{"compound": "AlInCu2Se2S2", "space_group": "P1, No. 1", "method": "DFT (r2SCAN)", "G-modulus [GPa]": 29, "Young's modulus [GPa]": 77}
{"compound": "Ga2LiCsTe2Se2", "space_group": "P2, No. 3", "method": "r2SCAN+rVV10", "G-modulus [GPa]": 12, "Young's modulus [GPa]": 30}
{"compound": "ReTeSe", "space_group": "P-1, No. 2", "method": "r2SCAN+rVV10", "G-modulus [GPa]": 32, "Young's modulus [GPa]": 79}
{"compound": "ZnTa2O4", "space_group": "P63/mmc", "method": "DFT (r2SCAN)", "G-modulus [GPa]": 63, "Young's modulus [GPa]": 169}
{"compound": "RhRuAc2Ge2", "space_group": "P-4m2, No. 115", "method": "DFT (PBEsol)", "G-modulus [GPa]": 40, "Young's modulus [GPa]": 99}
{"compound": "WSi", "space_group": "Pnma, No. 62", "method": "DFT (r2SCAN)", "G-modulus [GPa]": 138, "Young's modulus [GPa]": 347}
{"compound": "Ni2Fe3RhO8", "space_group": "C2/m", "method": "r2SCAN+U", "G-modulus [GPa]": 70, "Young's modulus [GPa]": 188}
{"compound": "Bi4Gd2O9", "space_group": "Ibam, No. 72", "method": "DFT (r2SCAN)", "G-modulus [GPa]": 26, "Young's modulus [GPa]": 65}
{"compound": "titanite-type NaTiO5P", "method": "DFT (r2SCAN)", "G-modulus [GPa]": 58, "Young's modulus [GPa]": 146}
{"compound": "TiSiS", "space_group": "P4/nmm, No. 129", "method": "r2SCAN+rVV10", "G-modulus [GPa]": 102, "Young's modulus [GPa]": 247}
{"compound": "Ra4Nb6O13", "space_group": "I4mm", "method": "DFT (r2SCAN)", "G-modulus [GPa]": 82, "Young's modulus [GPa]": 209}
{"compound": "Pt2Ca3", "space_group": "R-3, No. 148", "method": "DFT (r2SCAN)", "G-modulus [GPa]": 24, "Young's modulus [GPa]": 62}
{"compound": "Al6Nb3ZrSc4", "space_group": "P6mm, No. 183", "method": "DFT (r2SCAN)", "G-modulus [GPa]": 83, "Young's modulus [GPa]": 200}
{"compound": "Zr3Hf6CsN12", "space_group": "P31m, No. 157", "method": "DFT (PBEsol)", "G-modulus [GPa]": 33, "Young's modulus [GPa]": 87}
{"compound": "Ir7Mg4Ge6", "space_group": "Im-3m, No. 229", "method": "DFT (r2SCAN)", "G-modulus [GPa]": 84, "Young's modulus [GPa]": 217}
{"compound": "titanium(III) oxide", "space_group": "Fddd, No. 70", "experiment": "Ti2O3 (α-Al2O3 type, R-3c): shear modulus 94.51 GPa (296 K, Hill average of single-crystal constants, ultrasonic pulse)", "method": "r2SCAN+U", "G-modulus [GPa]": 89, "Young's modulus [GPa]": 224}